First-principles data

formula & symmetry & system & theory & remark & D(E) averaged from about 0.2 eV below to about 0.2 eV above E_F [states/eV per atom] \\
\hline
NbAlF5 & Immm & on the lattice of VAlF5 & DFT (PBEsol) & doubtful: a missing or small moment may come from starting with too little spin, or none & 1.575 \\
SrAu2In2 & P4/nmm & - & WC & - & 0.467 \\